Simulation summary

Task: estimate the r²SCAN result for Ca2Rh3IrSn4 (P-4m2) (remark: metallic, and in good metals electrons carry most of the heat).
Answer: bulk over shear modulus 4.34, longitudinal sound speed 4.16 km/s, transverse sound speed 1.75 km/s, mean sound speed 1.97 km/s, Debye temperature 212 K and minimum lattice thermal conductivity 0.55 W/(m K)

Task: estimate the r2SCAN+rVV10 shifted to the HSE06 gap result for Na3Nd2DySe6 (C2/m).
Answer: refractive index at 589 nm (perpendicular to the ab plane) 2.43, refractive index at 589 nm (along b) 2.62 and refractive index at 589 nm (along a) 2.62

Q: What does r2SCAN+rVV10 give for RbHgAsCl6 (P312)?
A: The electron mass (in the ab plane) is 1.1 m_e and the electron mass (along c) is 1.4 m_e.

Q: What does r2SCAN+rVV10 give for Cu2FeInTe4 (I-4)?
A: The electrons per atom (filled shells, Cu 3d) is 9.8, the band centre from the valence band top (filled shells, Cu 3d) is -2.45 eV, the electrons per atom (filled shells, Fe 3d) is 6.4, the band centre from the valence band top (filled shells, Fe 3d) is -4.09 eV, the electrons per atom (filled shells, In 5s) is 1.2 and the band centre from the valence band top (filled shells, In 5s) is -6.45 eV.

Task: estimate the r2SCAN+rVV10 result for TaNb2Te6 (Cm).
Answer: mean Bader basin volume (Ta) 15.6 Å³, mean Bader basin volume (Nb) 15.7 Å³ and mean Bader basin volume (Te) 32.2 Å³

Task: estimate the r²SCAN result for Li2Sc2USe6 (C2/m).
Answer: nearest neighbours (Sc–Se) 2.70 Å, nearest neighbours (Li–Se) 2.75 Å and nearest neighbours (U–Se) 2.81 Å

Task: estimate the r2SCAN+U result for KSrNpO4 (I4mm).
Answer: sizes of spin moments (with spin-orbit coupling, Np) 1.63 μB

Task: estimate the r2SCAN+rVV10 result for CaCdSnCl6 (P-31c).
Answer: volume 27.2 Å³ per atom

Q: What does r²SCAN give for Nb2MoSb (Ama2)?
A: The electrons per atom (filled shells, Sb 5p) is 3.3 and the band centre from the Fermi level (filled shells, Sb 5p) is -4.76 eV.

Q: What does r2SCAN+rVV10 give for Ca2IrSi (R3m)?
A: The states at the Fermi level per eV per atom of its element (Ca 3d) is 0.44, the states at the Fermi level per eV per atom of its element (Ir 5d) is 0.58 and the states at the Fermi level per eV per atom of its element (Si 3p) is 0.72.

Q: What does r²SCAN give for CaGa2 (Imma)?
A: The nearest neighbours (Ga–Ga) is 2.61 Å and the nearest neighbours (Ca–Ga) is 3.07 Å.

Q: What does r2SCAN+rVV10 give for AlAs3S5Cl4 (P2_1/m)?
A: The electron density of states mass is 5.2 m_e, the effective density of conduction states at 300 K is 3e+20 per cm³, the distance to the next conduction band is 0.00 eV, the hole mass is 4.8 m_e, the hole density of states mass is 7.0 m_e and the effective density of valence states at 300 K is 4.6e+20 per cm³.